Calculated properties

Compound & Method & Nearest-neighbour C_ads–Mo_surf distance [Å] & Nearest-neighbour H_ads–Mo_surf distance [Å] & Intra-adsorbate C–H bond length [Å] & Longest C-C bond length in the adsorbate [Å] \\
\hline
CH3C(CH)CH3 adsorbed on Mo(110) & rev-vdW-DF2 & 2.16 & 1.99 & 1.17 & 1.52 \\